First-principles data

Zr3Zn in No. 47 was studied in DFT (PBEsol), where its V/N equals 20 A^3/atom.
Mg5ZnS3Se3 in R3 was studied in OFR2, where its V/N equals 23 A^3/atom.